Simulation summary

| compound | symmetry | theory | remark | result |
|---|---|---|---|---|
| CNSTl | Pbcm | r2SCAN | - | quadrupole coupling size (N) 2.41 MHz; highest NQR line (N) 1.84 MHz; field gradient Vzz (S) 20.3 ×10²¹ V/m²; field gradient's asymmetry (S) 0.07; quadrupole coupling size (S) 34.1 MHz; highest NQR line (S) 17.1 MHz |
| Au2Ca2Ge | C2/c | r2SCAN | - | mean Bader basin volume (Ca) 14.0 Å³; mean Bader basin volume (Au) 28.4 Å³; mean Bader basin volume (Ge) 27.0 Å³ |
| PrTl | Pm-3m | r2SCAN | metallic, and in good metals electrons carry most of the heat | electronic thermal conductivity by Wiedemann Franz at 300 K 19 W/(m K); bulk over shear modulus 3.07; longitudinal sound speed 2.91 km/s; transverse sound speed 1.39 km/s; mean sound speed 1.56 km/s; Debye temperature 149 K; minimum lattice thermal conductivity 0.33 W/(m K) |
| Y3Ir2Ge4 | C2/m | r2SCAN | - | states at the Fermi level 0.43 per eV per atom |
| SrPtP2 | Cmcm | r2SCAN | - | unscreened plasma energy of free electrons 2.24 eV; least unscreened plasma energy over polarisations 1.75 eV; lowest plasmon 15.62 eV; sunlight absorbed by an opaque piece 63 %; daylight through a 10 nm film 38 %; width of hyperbolic range 0.10 eV |
| Ca3SnBi4 | Pmn21 | r²SCAN+rVV10 | - | formation energy -0.65 eV per atom |
| Cs4ErSe8Y3 | R-3m | r²SCAN+rVV10 | - | nearest neighbours (Er–Se) 2.86 Å; nearest neighbours (Y–Se) 2.88 Å; nearest neighbours (Cs–Se) 3.55 Å |
| VMnGe | Pnma | r2SCAN | - | net magnetic moment 0.67 μB per atom |
| In2PdPtSr | P4/nmm | r2SCAN | - | plasma frequency 4.76 eV; rms Fermi velocity 6.56 ×10⁵ m/s; resistivity times mean free path 14.9 ×10⁻¹⁶ Ω m²; lowest plasma frequency 3.55 eV; highest plasma frequency 5.26 eV; resistivity times mean free path along best axis 11.9 ×10⁻¹⁶ Ω m² |
| LiO4SiY | Pnma | r2SCAN | - | hole mass (along b) 1.6 m_e; hole mass (along c) 12 m_e |
| La2Sn2Y3 | C2/m | r2SCAN | - | plasma frequency 1.27 eV; rms Fermi velocity 2.00 ×10⁵ m/s; resistivity times mean free path 66.6 ×10⁻¹⁶ Ω m²; lowest plasma frequency 0.37 eV; highest plasma frequency 1.85 eV; resistivity times mean free path along best axis 33.2 ×10⁻¹⁶ Ω m² |
| AlAs2LiNa2 | Cmce | r2SCAN | - | electrons per atom (filled shells, Al 3p) 2.0; electrons per atom (filled shells, As 4s) 1.6; band centre from the valence band top (filled shells, As 4s) -9.96 eV; electrons per atom (filled shells, As 4p) 4.4; band centre from the valence band top (filled shells, As 4p) -1.77 eV |
| AgC2F6O6S2 | P-1 | r²SCAN+rVV10 | - | mean Bader basin volume (Ag) 15.1 Å³; mean Bader basin volume (C) 3.2 Å³; mean Bader basin volume (S) 5.0 Å³; mean Bader basin volume (O) 15.6 Å³; mean Bader basin volume (F) 15.8 Å³ |
| NbRhTaTi | P4mm | r2SCAN | - | reflectance (450 nm) 49 %; reflectance (550 nm) 58 %; reflectance (633 nm) 63 %; reflectance (650 nm) 64 % |
| Np4O12Sr | C2/m | r²SCAN+U | - | electrons per atom (filled shells, Np 6d) 1.5; band centre from the valence band top (filled shells, Np 6d) -3.85 eV; electrons per atom (filled shells, Np 5f) 3.6; band centre from the valence band top (filled shells, Np 5f) -1.94 eV; electrons per atom (filled shells, O 2p) 4.5; band centre from the valence band top (filled shells, O 2p) -2.92 eV |
| Ga2Mg4Zn | Cmcm | r2SCAN | - | states at the Fermi level 0.31 per eV per atom |
| AuMgPtY | F-43m | r2SCAN | - | interband ε2 (3 eV) 5.4; interband ε2 (5 eV) 4.9 |
| Ca3Pd4Si2 | C2/m | r2SCAN | - | elastic constant (C11) 98.0 GPa; elastic constant (C12) 58.9 GPa; elastic constant (C13) 51.4 GPa; elastic constant (C22) 153 GPa; elastic constant (C23) 75.6 GPa; elastic constant (C33) 118 GPa |
| AgPt2S4 | P2/m | r2SCAN | - | volume 19.5 Å³ per atom |
| Cs2F6MoNa | Fm-3m | r²SCAN+U shifted to the HSE06 gap | - | refractive index at long wavelengths 1.59; electronic permittivity 2.51; refractive index at 589 nm 1.60; Abbe number 65; onset of direct absorption at 1 per μm 7.79 eV; calculated onset above band gap 3.29 eV |
| C2Sc4SnTe | P-6m2 | r2SCAN | - | formation energy -0.88 eV per atom |
| ordered Hf0.125Ti0.875N | Fm-3m | r2SCAN | - | unscreened plasma energy of free electrons 6.98 eV; lowest plasmon 2.77 eV; width of clear window above plasmon 0.00 eV; plasmonic quality −ε1/ε2 at 633 nm 4.3; sunlight absorbed by an opaque piece 22 %; daylight through a 10 nm film 72 % |
| As2BaMg | I4/mmm | r²SCAN+rVV10 | - | interband ε2 (0.5 eV) 12; interband ε2 (0.75 eV) 6.2; interband ε2 (1 eV) 2.0; interband ε2 (1.25 eV) 1.3; interband ε2 (1.5 eV) 1.1; interband ε2 (2 eV) 1.1 |
| Ba2Cu3LuO7 | Pmmm | r2SCAN | - | states at the Fermi level per eV per atom of its element (Ba 5d) 0.015; states at the Fermi level per eV per atom of its element (Lu 5d) 0.010; states at the Fermi level per eV per atom of its element (Lu 4f) 0.008; states at the Fermi level per eV per atom of its element (Cu 3d) 0.32; states at the Fermi level per eV per atom of its element (O 2p) 0.18 |